## monoclinic HfO2 in P21/c, F on O's site next to Si on Hf's site, charge 0, spin 1/2, on the O site with 3 Hf at a mean 2.08 Å, about C1 symmetry, nucleus: O with 1 Si at 1.72 Å and 2 Hf at 2.12 to 2.13 Å, 1.72 Å from the atom with the most spin
HSE06 hybrid DFT results
principal ¹⁷O hyperfine value (smallest in size): -26.2 MHz
principal ¹⁷O hyperfine value (middle in size): -26.5 MHz
principal ¹⁷O hyperfine value (largest in size): -50.8 MHz
core-polarization part of the isotropic ¹⁷O hyperfine coupling: 6.01 MHz

## substitutional C on an O site with added H near the amorphous SiO₂/amorphous InGaZnO₄ interface, 1.7 Å into the amorphous InGaZnO4 from interface 1
HISS results
remark: one site in one model; a metastable level in HSE06; the passivant doesn't stay bonded at the defect; a nearby site is lower; a lower state of another sort isn't counted; includes a wider rearrangement of the stack; an unsure charge correction; its depth differs with its charge; the same calculation in HSE06 missed its lab check
transition level above valence band of amorphous InGaZnO4 (+7/+5): 3.20 eV

## reaction Mo(cyclo[CCHCHCHCH])* → Mo* + cyclo[CCHCHCHCH]* on Si-terminated hexagonal MoSi2(10-11)
RPBE//rev-vdW-DF2 results
remark: DFT didn't follow the whole path
activation barrier from the adsorbed reactant: 1.94 eV

## amorphous Ga-Zn oxide (Ga:Zn = 2:1), Zn atom (bonded to 4 O; to 5 O without the defect; 2.12 Å from the defect) at an O vacancy (charge 0; the missing O was bonded to 2 Ga and 1 Zn; nearest metals Ga at 1.4 Å, Ga at 1.5 Å, Zn at 2.1 Å, Zn at 3.1 Å and Ga at 3.1 Å)
r2SCAN meta-GGA results
remark: not checked against measurements; a learned potential made the glass; with the core hole its sign may differ
initial-state Zn 1s binding-energy shift (relative to its element's mean in the defect-free film): 0.60 eV
initial-state Zn 1s binding-energy shift (relative to the same atom without the defect): 0.41 eV

## fluorinated rutile TiO2(110), with 5.2 terminal F and 5.2 bridging F per nm², etch step *TiF + *O + HF(g) + H2O(g) → *TiF-F + *O-H + H2O(g) (HF splitting its H-F bond over TiF and O, with H2O as the proton's relay), 1.15 nm² cell
r2SCAN+rVV10 results
remark: sensitive to the slab's thickness; the saddle covers only a later part of the step; the surface is metastable, as it has a lower form
Ti-F distance at the transition state (a bond that the reaction forms): 1.82 Å
O-H distance at the transition state (a bond that the reaction forms, shorter of two): 0.97 Å
O-H distance at the transition state (a bond that the reaction forms, longer of two): 1.20 Å
F-H distance at the transition state (a bond that the reaction breaks): 1.86 Å
O-H distance at the transition state (a bond that the reaction breaks): 1.26 Å
lower bound on the transition state's imaginary frequency: 374 cm-1

## PF₃_ads → PF₂_ads + F_ads on aluminum-terminated NiAl(100)
r2SCAN+rVV10//rev-vdW-DF2 results
remark: not checked against measurements; an adsorbate has partly split
reaction energy (each species adsorbed separately): -1.79 eV

## the reaction Rh(hfac)(CO)2* + O* → Rh(hfac)(CO)* + CO2* on Rh(211) precovered with 5.6 O per nm², 1.78 nm² cell, hfac: hexafluoroacetylacetonate
harmonic transition-state theory on r2SCAN+rVV10//rev-vdW-DF2 results
remark: the same calculation in rev-vdW-DF2 missed its lab check on clean surfaces' barriers; the layer rearranges into a higher form than its reference, and a lower one may exist; the barrier may be too high, as the path starts above the reactants' lowest state; the barrier may be too low, as DFT didn't follow the whole path; the slab's lower magnetic state isn't used; may be too fast, as any rise to the separated fragments isn't counted
log10 of the forward rate constant in s⁻¹ (200 °C, per site at unit coverages): -3.0
log10 of the forward rate constant in s⁻¹ (300 °C, per site at unit coverages): -0.2
log10 of the forward rate constant in s⁻¹ (400 °C, per site at unit coverages): 1.8

## CoAl/Hf₀.₅Zr₀.₅O₂/CoAl capacitor (polar Pca2_1 (001) film, (110) electrodes, short-circuited), 8 cation planes thick, ordered alloy, CsCl-type CoAl strained to fit the film, abrupt single-domain model, polarization counted from cubic fluorite, polarized from bottom to top, with one O vacancy in the outermost layer at the bottom interface, one per 79 Å², neutral cell
r2SCAN+rVV10 results
remark: not checked against measurements; the electrode is strained by up to 6.9%
distance from the emptied site to the nearest Zr (after relaxation): 1.94 Å
distance from the emptied site to the nearest O (after relaxation): 2.20 Å
distance from the emptied site to the nearest Hf (after relaxation): 2.38 Å
distance from the emptied site to the nearest Co (after relaxation): 1.64 Å
distance from the emptied site to the nearest Al (after relaxation): 2.00 Å

## α-Al₂O₃ (0001) (hydroxylated, bridging OH: 15.3 nm⁻²), Cl atom (bonded to Nb; accepting an H bond from O; one of 5 alike) of intact adsorbed NbCl5, coverage 0.73 per nm²
HSE06 ΔSCF on r2SCAN+rVV10 geometries results
remark: not checked against measurements; a bond of the surface opens
core-level Cl 2p3/2 binding-energy shift (relative to Cl bonded to Nb in gaseous NbCl5, a mean over 5 such atoms): -2.74 eV

## Ruddlesden-Popper phase Sr₄Hf₃O₁₀, (001) film at 0% biaxial strain, space group P21/c
r2SCAN+rVV10 results
remark: not checked against measurements; the Ruddlesden-Popper cell can't hold tilts that may lower it
effective coordination number of Hf: 6
largest displacement of Hf from its ideal site: 0.09 Å
largest displacement of O from its ideal site: 0.40 Å

## silicon vacancy near the interface of SiO₂ with the two polar faces of 4H-SiC in model 3, 0.6 Å into the 4H-SiC from interface 1, the Si face, (0001), of 4H-SiC against SiO2, at a site bonded to 3 C + 1 O, Fermi level at the VBM of 4H-SiC, against Si
r2SCAN meta-GGA results
remark: one site in one model; the defect moves or rebonds away from this site; includes a wider rearrangement of the stack; its rebonding leaves an atom further out short of a bond; not checked against measurements
formation energy (charge +2): 4.88 eV

## amorphous In-Ga-O with In:Ga = 1:1, Ga atom (neighbours O at 1.81, 1.88 and 1.97 Å; H at 1.56 Å; nearest metal Ga at 2.77 Å; 1.56 Å from the defect) at an O vacancy holding one H (charge -1; as H on metal; the missing O was bonded to 1 In and 2 Ga; nearest metals Ga at 2.0 Å, Ga at 2.2 Å, In at 2.3 Å, In at 2.8 Å and In at 3.5 Å)
r2SCAN meta-GGA results
remark: not checked against measurements; a learned potential made the glass; metals trap two of the electrons, and in HSE06 such forms are almost never as stable as charge +1; includes a lasting rearrangement of the glass; without the cell's charged background, about 0.2 eV higher per unit of positive charge; with the core hole its sign may differ
initial-state Ga 1s binding-energy shift (relative to its element's mean in the defect-free film): 0.53 eV
initial-state Ga 1s binding-energy shift (relative to the same atom without the defect): 0.51 eV

## an O vacancy with added H near the interface of amorphous ZrO2 on amorphous Al2O3, 5.2 Å into the amorphous Al2O3 from interface 1
r2SCAN meta-GGA results
remark: one site in one model; a nearby site is lower; a lower state of another sort isn't counted; a lower structure may be missing; the passivant doesn't stay bonded at the defect; not checked against measurements
binding energy (positive if bound) relative to a free H atom (charge +2 before and after): 2.11 eV

## surface-fluorinated bixbyite In₂O₃(111) (F coverage: 3.4 atoms/nm²), ligand transfer F* + SiBr4 → Br* + SiFBr3, which hands Br to a top In atom (originally bonded to 3 O and 3 F), 1.78 nm² cell
HSE06-D3(BJ)//r2SCAN+rVV10 results
remark: not checked against measurements; the reagent may bind far more strongly at the surface's O
adsorption energy before reaction (negative if bound): -1.22 eV

## amorphous-state AlOF, ligand transfer F* + In(CH3)3 → CH3* + InF(CH3)2, which hands CH3 to a top Al atom (originally bonded to 4 F and 2 O), 1.39 nm² cell
r2SCAN+rVV10 results
remark: not checked against measurements; one site of one small amorphous model; the starting site has a lower form
energy of the most strongly bound state found (relative to the separated reactants): -2.01 eV
reaction energy (from the most strongly bound state found to the separated products): 2.99 eV

## Zr₂Al₂O₇ with an amorphous structure, reaction Zr-O + HBr → Zr-Br + H-O of one molecule with one Zr-O bond, at one 2.19 Å bond picked as typical, with the attacked Zr bonded to 7 O, and the leaving O to 1 Al and 3 Zr at angles of 101°, 105° and 114° to the bond, in the product
r2SCAN+rVV10 results
remark: a learned potential made the glass; other bonds change too; the attacked bond doesn't fully break
Bader charge of the attacked Zr: 2.60 e
Bader charge of the leaving O: -1.46 e
Bader charge of the molecule's Br: -0.71 e
Bader charge of the transferred H: 0.62 e

## an O vacancy near the interface of amorphous La2O3 on amorphous HfO2, 0.4 Å into the amorphous La2O3 from interface 2, at a site bonded to 1 Hf + 3 La
HSE06 hybrid DFT results
remark: one site in one model; the defect moves or rebonds away from this site; a lower structure may be missing; this method missed its lab check
transition level above valence band of amorphous La2O3 (+2/+1): 3.29 eV
transition level below conduction band of amorphous La2O3 (+2/+1): 1.43 eV
transition level above valence band of amorphous HfO2 (+2/+1): 4.03 eV
transition level below conduction band of amorphous HfO2 (+2/+1): 1.52 eV

## niobium boride NbB₂ in P6/mmm, hexagonal, molybdenum diffusion by exchange with a vacancy, on Nb's site, paired with a vacancy of Nb
r2SCAN meta-GGA results
Bader charge of Mo (in the lowest state): 1.01 e
magnetic moment of Mo (in the lowest state): 0 μB
relaxation volume (in the lowest state): -6.3 Å³
shortest Mo-B distance (in the lowest state): 2.40 Å
shortest Mo-Nb distance (in the lowest state): 3.07 Å

## Se-substituted polar orthorhombic Hf₀.₅Zr₀.₅O₂ (Pca2_1) with Se on 6.25% of the anion sites, stress-free, one quasi-random Hf16Zr16O60Se4 cell, uniform polarization reversal with oxygen crossing the cation planes, through Pbcm
r2SCAN meta-GGA results
remark: not checked against measurements
switching barrier: 60.6 meV per formula unit
energy of the reversed state relative to the start, with the dopants left in place: 9.9 meV per formula unit
spontaneous polarization (half the charge switched along c): 53.2 μC/cm²

## the reaction Ti(N(CH3)2)3(Cp)* → Ti(cyclo[CCHCHCHCH])(N(CH3)2)3* + H* on N/Ti-terminated TiN(100)
optB88-vdW//rev-vdW-DF2 results
remark: this method puts whole depositions too far uphill
reaction energy (each species adsorbed separately): -0.63 eV

## Ge(100)-(2×1), OH + H on every dimer, non-alternating (all OH on the same side of the dimer row), reaction O-H* + Ti(NMe2)4 → O-Ti(NMe2)3* + HNMe2 (first ligand exchange), 1.28 nm² cell
HSE06-D3(BJ)//r2SCAN+rVV10 results
remark: not checked against measurements
adsorption energy before reaction (negative if bound): -1.00 eV
reaction energy (from the separated reactants to the separated products): -1.52 eV
reaction energy (from the separated reactants to the adsorbed products, before desorption): -1.51 eV
desorption energy of the gaseous product: -0.01 eV

## Al₃O₃N with an amorphous structure, reaction Al-N + NH3 → Al-NH2 + H-N of one molecule with one Al-N bond, at one 1.92 Å bond picked as typical, with the attacked Al bonded to 2 O and 2 N, and the leaving N to 4 Al at angles of 100°, 101° and 113° to the bond
r2SCAN+rVV10 results
remark: this method missed its lab check on reaction energies; a learned potential made the glass; other bonds change too; the search is unsure in glasses with a metal; includes a lasting rearrangement of the glass
reaction energy (from the free gas and the empty glass, negative if favourable): 1.72 eV

## Ge (Fd-3m) with Se on 0.781% of the Ge sites (3.4×10²⁰ cm⁻³), periodic array of neutral dopants, at the undoped r2SCAN lattice
r2SCAN meta-GGA results
remark: not checked against measurements
calculated change in the band gap from the dopants' lattice strain alone: -0.016 eV

## initially bare Ir(100), after adsorbing 6.8 S per nm², reaction H2S(g) → S(surface) + H2(g), 1.18 nm² cell
RPBE//r2SCAN+rVV10 results
remark: r2SCAN+rVV10 missed its lab check
mean reaction energy (from zero up to this coverage): -2.01 eV

## antiparallel bilayer of CdI2-type ZnCl2 on GaS in AbbA CbA stacking, sites lettered from the bottom, anions in capitals, strained to a common lattice
DFT-LDA results
remark: not checked against measurements
energy relative to AbbA BaC stacking: 1.58 meV per unit cell
interlayer spacing between the facing atomic planes: 3.008 Å
electrostatic potential step (vacuum above minus below): 109.3 mV
interlayer shear mode of rigid layers: 16.7 cm-1
interlayer breathing mode of rigid layers: 31.7 cm-1

## 4H-CSi in P6₃mc, hexagonal, Cl_C–Fᵢ pair, 4H polytype, charge -1, spin 1/2, on the hexagonal site of C, about C1 symmetry, nucleus: Si with 4 C at 1.85 to 1.88 Å, 2.65 Å from the atom with the most spin
DD-PBE0 on HSE06 geometries results
remark: the isotropic part lacks core polarization
isotropic ²⁹Si hyperfine coupling a: -42.9 MHz
axial ²⁹Si hyperfine coupling b (A∥ = a + 2b): -1.27 MHz

## H-terminated Si(100)-(2×1) (one H per dimer atom), band of the Mo-O stretch of O bonded to Mo (one mode per cell) at the reacting site after the step Si-H* + MoOCl4 → Si-MoOCl3* + HCl, 1.2 nm² cell
rev-vdW-DF2 results
remark: not checked against measurements; the product may have lower forms
infrared intensity (per cell, field normal to the surface): 0.0 km/mol

## CH₃CH₂OH* dissociation to CH₂CH₂OH* + H* on PF₃/Mo(110) with 3.6 PF₃ species/nm², 1.12 nm² cell
harmonic transition-state theory on rev-vdW-DF2 results
remark: this method missed its lab check on clean surfaces' barriers
log10 of the forward rate constant in s⁻¹ (200 °C): 6.9
log10 of the forward rate constant in s⁻¹ (300 °C): 7.9
log10 of the forward rate constant in s⁻¹ (400 °C): 8.5
log10 of the backward rate constant in s⁻¹ (300 °C, per site at unit coverages): 2.7

## shorted MIM capacitor with a wurtzite Al₀.₈₆B₀.₁₄N(0001) dielectric and Cu(111) electrodes, 8 cation planes thick, ordered alloy with zigzag chains of the rarer cation, fcc Cu strained to fit the film, abrupt single-domain model
RPBE on r2SCAN+rVV10 geometries results
remark: the same calculation in HSE06 missed its lab check; the electrode is strained by up to 6.1%
electron barrier (interface that the polarization points away from): 3.25 eV
electron barrier (interface that the polarization points toward): 2.69 eV
hole barrier (interface that the polarization points away from): 1.28 eV
hole barrier (interface that the polarization points toward): 1.84 eV

## (101)-oriented alpha-cristobalite SiO₂ with 4.9 Q3 Si-OH surface sites per nm², band of the O-H stretch of hydrogen-bonded OH bonded to Si (the lower in wavenumber of 2 such; one mode per cell) at the reacting site after the step Ge-O-H* + Hf(NMe2)4 → Ge-O-Hf(NMe2)3* + HNMe2 (earlier: GeCl4 binds at O-H and loses Cl as HCl, then H2O replaces the grafted group's Cl with OH, releasing HCl (three times)), 1.6 nm² cell
GGA-PBEsol results
remark: such values missed their lab check in r2SCAN+rVV10; the product may have lower forms
harmonic wavenumber: 2840 cm-1

## bare zinc-blende ZnS(110), Si atom (bonded to N and 3 C) of intact adsorbed SiMe3(NMe2), coverage 0.82 per nm²
PBEsol ΔSCF on r2SCAN+rVV10 geometries results
remark: its lab check passed, but had no case like this
core-level Si 2p3/2 binding energy (from the vacuum level of the adsorbate-free surface, calibrated to one measured line): 106.28 eV

## the aqueous cleavage of the Al-O bond of Al(OH)F(H2O)-OAl(OH)2(H2O) (a cluster model of Al2O3) by HF with H3O⁺, 3 further explicit waters, etchant at 1 mol/L, its parts already together, a path on which the metal first binds the new group
LC-ωPBE-D3(BJ)/SMD//B3LYP-D4 results
remark: this method missed its lab check; the metal has fewer neighbors than in many solids, so may react far more easily than its film; the metal may hold too few waters; ωB97M-V's barriers on metals are below measured ones; forms with a further bridge, which can be much lower, were left out
Gibbs energy barrier at 25 °C (largest rise from the reactants or any minimum reached first): 35.5 kJ/mol
log10 of the Eyring rate per bond in s⁻¹ (25 °C, 1 mol/L of preassociated etchant): 6.6